When the reaction [C4H9O3P]H* + Hf(OtBu)4 → [C4H9O3P]Hf(OtBu)3* + tBuOH (Hf(OtBu)4 = tetrakis(tert-butoxo)hafnium) at a full inhibitor layer of butylphosphonic acid (bound by BuPO3H2 + OH* → PC4H10O3* + H2O; 3.3 per nm²), less one molecule per cell, on amorphous HfO$_2$ with 6.7 OH/nm² (1.19 nm² cell, gas at 10 Pa) is calculated with transition-state theory on HSE06-D3(BJ)//r2SCAN+rVV10 (remark: not checked against measurements; crowded by its periodic images; one patch of a glass that a learned potential made; other bonds change too; with estimated vibrations), the log10 of the net rate per site in s⁻¹, ignoring competing reactions (150 °C) is -1.3, the log10 of the net rate per site in s⁻¹, ignoring competing reactions (250 °C) is -2.2 and the log10 of the net rate per site in s⁻¹, ignoring competing reactions (350 °C) is -2.9.
We ran transition-state theory on ωB97M-V//r2SCAN+rVV10 on the reaction HfCl4 → HfCl3* + Cl* at a full inhibitor layer of butanethiol (bound by BuSH → C4H9S* + H*; 0.7 per nm²) on dried amorphous SiO2, with strained, exposed Si and 1.4 free OH per nm² (1.45 nm² cell, gas at 10 Pa) (remark: not checked against measurements; from a constrained structure, not a true saddle; one patch of a glass that a learned potential made; the product can fall back, so it assumes a further step that takes 1 s; the slab has a lower form; with estimated vibrations) and found that its log10 of the net rate per site in s⁻¹, ignoring competing reactions (150 °C) is 0.3, its log10 of the net rate per site in s⁻¹, ignoring competing reactions (250 °C) is -1.7 and its log10 of the net rate per site in s⁻¹, ignoring competing reactions (350 °C) is -3.5.
When a Cr-on-Al substitution (CrAl) in corundum (alumina) (in its lowest form at each charge) is calculated with r²SCAN (remark: the supercell may bias an open shell's anisotropy; not checked against measurements), the lowest principal value of the elastic dipole (positive if it expands the crystal) (charge +1, Fermi level at the valence band top) is 0.7 eV, the middle principal value of the elastic dipole (positive if it expands the crystal) (charge +1, Fermi level at the valence band top) is 0.7 eV and the highest principal value of the elastic dipole (positive if it expands the crystal) (charge +1, Fermi level at the valence band top) is 8.6 eV.
We ran RPBE on PBEsol geometries on Zn substituting for Mo at a ⟨100⟩ edge dislocation in molybdenum (Im-3m) (Burgers vector ⟨100⟩, line along ⟨011⟩, glide plane (011), one defect per 8.9 Å of line) (remark: the same calculation in r2SCAN missed its lab check in other metals) and found that its binding energy to the dislocation (positive if they attract) is 1.08 eV.
When gaseous AlCl2(OSiH3) (name: dichloro(siloxo)aluminium) is calculated with binary-encounter-Bethe (BEB) theory on Hartree-Fock orbitals with an ωB97M-V threshold (remark: not checked against measurements), the electron-impact ionization rate coefficient (Maxwellian electrons, kT = 2 eV) is 1.6e-16 m³/s, the electron-impact ionization rate coefficient (Maxwellian electrons, kT = 3 eV) is 1.8e-15 m³/s, the electron-impact ionization rate coefficient (Maxwellian electrons, kT = 5 eV) is 1.5e-14 m³/s and the electron-impact ionization rate coefficient (Maxwellian electrons, kT = 10 eV) is 8.8e-14 m³/s.
When an O atom (neighbours Ga at 1.84 Å (which has 4 O), Zn at 1.91 Å (4 O), Zn at 2.01 Å (3 O); 3.02 Å from the defect) at interstitial H (charge -1; as H on metal; nearest metals Zn at 1.7 Å, Zn at 1.8 Å, Ga at 3.3 Å, In at 3.5 Å and In at 3.6 Å) in amorphous InGaZnO4 of low density (5.24 g/cm³) is calculated with LAK ΔSCF on r2SCAN geometries (remark: not checked against measurements; a learned potential made the glass; usually not the lowest form at this charge; includes a lasting rearrangement of the glass; without the cell's charged background, about 0.2 eV higher per unit of positive charge), the core-level O 1s binding-energy shift (relative to its element's mean in the defect-free film) is 0.24 eV.
We ran harmonic transition-state theory on r2SCAN+rVV10//rev-vdW-DF2 on the reaction tmm* → CH2C(CH)CH2* + H* on Ru(10-11) (tmm: trimethylenemethane) (remark: the same calculation in rev-vdW-DF2 missed its lab check on barriers) and found that its log10 of the forward rate constant in s⁻¹ (200 °C) is 9.0, its log10 of the forward rate constant in s⁻¹ (300 °C) is 9.7, its log10 of the forward rate constant in s⁻¹ (400 °C) is 10.3 and its log10 of the backward rate constant in s⁻¹ (300 °C, per site at unit coverages) is 6.9.
When CH3Cl adsorbed on Si-terminated hexagonal MoSi2(10-11) is calculated with r2SCAN+rVV10//rev-vdW-DF2 (remark: the same calculation in rev-vdW-DF2 missed its lab check on binding energies), the harmonic free energy of adsorption at 10 Pa (200 °C) is 0.65 eV, the harmonic free energy of adsorption at 10 Pa (300 °C) is 0.85 eV and the harmonic free energy of adsorption at 10 Pa (400 °C) is 1.05 eV.
When phosphorus-doped SnO$_2$ (space group P42/mnm) with 6.25% of the tin substituted (1.7×10²¹ dopant atoms/cm³) (periodic array of neutral dopants, at the undoped r2SCAN lattice, site symmetry mmm) is calculated with r²SCAN (remark: not checked against measurements), the mean nearest-neighbor distance of P is 1.790 Å, the shortest nearest-neighbor distance of P is 1.785 Å, the longest nearest-neighbor distance of P is 1.799 Å, the displacement of P from the lattice site is 0.00 Å and the mean nearest-neighbor distance of the replaced atom in the undoped host is 2.064 Å.
When SiClI$_2$(ads) on Si-terminated WSi$_2$(112), tetragonal phase is calculated with r2SCAN+rVV10//rev-vdW-DF2 (remark: the same calculation in rev-vdW-DF2 missed its lab check), the formation energy (against HCl(g), SiH4(g), HI(g) and H2(g)) is -3.73 eV.
When a shorted capacitor of tetragonal (P4mm) KNbO3 (001) between NbO2-ended SrNbO3(001) electrodes (17 cation planes thick, ending in KO, cubic perovskite SrNbO3 strained to fit the film, abrupt single-domain model, polarity named as it started, planes counted from the interface that the polarization points away from) is calculated with r2SCAN+rVV10 (remark: not checked against measurements; the film lost most of its polarization as it relaxed), the density of states at the Fermi level in cation plane 7 is 0.0072 per eV per cation, the density of states at the Fermi level in cation plane 8 is 0.70 per eV per cation, the density of states at the Fermi level in cation plane 9 is 0.011 per eV per cation, the density of states at the Fermi level in cation plane 10 is 0.97 per eV per cation, the density of states at the Fermi level in cation plane 11 is 0.012 per eV per cation and the density of states at the Fermi level in cation plane 12 is 0.79 per eV per cation.
We ran r2SCAN+rVV10//rev-vdW-DF2 on the reaction Al(C$_2$H$_5$)$_3$* + NiCl$_2$* → Al(C$_2$H$_5$)$_3$Cl* + NiCl* on the Al/Ni-terminated NiAl(110) surface (remark: this method puts whole depositions too far uphill) and found that its reaction energy (each species adsorbed separately) is 0.43 eV.
We ran r²SCAN on the Σ5 (310)[001] symmetric tilt grain boundary in rock-salt TiC (remark: not checked against measurements) and found that its work of separation is 2.42 J/m².
When a 2-atom Ni cluster on Al(111) (lowest form found, unreacted with the surface) is calculated with r2SCAN+rVV10 (remark: this method missed its lab check), the binding energy per atom against isolated adatoms (positive if bound) is 0.23 eV, the energy to detach one atom as an isolated adatom is 0.46 eV, the energy per atom relative to the bulk metal is 0.76 eV and the binding energy per atom against free atoms (positive if bound) is 4.09 eV.
We ran r2SCAN with semicore states on the 102 O atoms in a-InGaZnO (In:Ga:Zn = 4:1:1) (defect-free, quenched sample 2) (remark: such values missed their lab check; a learned potential made the glass) and found that its mean size of the quadrupole coupling C_Q of ¹⁷O (over all) is 3.37 MHz, its mean size of the quadrupole coupling C_Q of ¹⁷O (over the 42 bonded to 3 metals) is 4.75 MHz and its mean size of the quadrupole coupling C_Q of ¹⁷O (over the 60 bonded to 4 metals) is 2.41 MHz.
When interstitial H in a stack with an a-HfO$_2$ dielectric and W(110) top and bottom electrodes (1.6 Å from the electrode's outer plane at interface 1, 8.8×10¹³ per cm²) is calculated with r²SCAN (remark: one site in one model; not checked against measurements), the formation energy at the electrode's Fermi level (against H2 molecules) is -0.74 eV.